Computed values

CuFe$_8$MnNi$_2$Pd$_4$ (#139) | r2SCAN | DOS within ~0.4 eV of E$_F$: 0.668 states/eV per atom | spin polarization P close to the Fermi level: -53.96 % | largest local spin magnetic moment μ$_{spin}$: 3.178 μB
Ba$_2$Ga$_4$Ge$_3$Zn (#115), neutral Zn-on-Ge antisite (4-fold site), 30 atoms per supercell | PBEsol | DOS within ~0.4 eV of E$_F$: 0.306 states/eV per atom
SnZr$_3$ (#59) | PBEsol | DOS within ~0.4 eV of E$_F$: 0.928 states/eV per atom
As$_3$Sn$_3$Y$_{10}$ (#189), neutral O interstitial, 32 atoms per supercell | LDA | DOS within ~0.4 eV of E$_F$: 0.704 states/eV per atom